Calculated properties

Within DFT-PBEsol, orthorhombic Sn5Se4Te [Immm] is found to have a volume per atom of 27.3 Å³/atom.
A sheet of TiSSe was studied in DFT-PBEsol, where its lattice parameter a equals 3.414 Å, its avg. NN distance rNN equals 2.443 Å, its geometric thickness (center to center of the outermost atoms) equals 2.969 Å, its d_min(S–first shell) equals 2.387 Å and its d_max from S to its first coordination shell equals 2.387 Å.
rhombohedral Co2Ag3 [R-3m] was studied in DFT-PBEsol, where its total magnetic moment per atom equals 0.66 μB/atom.
tetragonal RuNi12Ga3 [P4/mmm] was studied in MACE-MPA-0 (machine-learned potential), where its formation enthalpy equals -0.20 eV/atom.
Within DFT-PBEsol, rhombohedral Mg2SiGe2 [R3m] is found to have a volume per atom of 24.3 Å³/atom.
Within M11, monoclinic In5P2As2Sb [C2] is found to have a theoretical minimum direct band gap of 4.350 eV.
Within DD-r²SCANH, TlCu2BiCl6 [R-3] is found to have a theoretical minimum direct band gap of 4.074 eV.
Within r²SCAN+D3(BJ), monoclinic PbIBr2 [C2/m] is found to have a theoretical energy gap of 0.83 eV.
Within DFT-PBEsol, NpGa2 [Fd-3m] is found to have a wavenumber of the lowest-lying optical phonon at the Brillouin zone centre (negative if imaginary) of 61.20 1/cm.
tetragonal Ca2TiO4 [P4122] (+0.5% axial strain in the [001] direction) was studied in rigid-ion Morse (force field), where its volume per atom equals 13.8 Å³/atom.
Within BEEF-vdW, SrTa2O6 [C2/m] (+1.5% biaxial strain in the (100) plane, other dimensions held) is found to have a harmonic mean of the directional hole effective masses of 1.497 m0, an energy relative to the unstrained structure of 4.251 meV atom⁻¹ and an average in-plane stress (tensile positive) of 3.214 GPa.
Within DFT (LDA), orthorhombic Ti3Si [Cmcm] is found to have a volume per atom of 14.6 Å³/atom.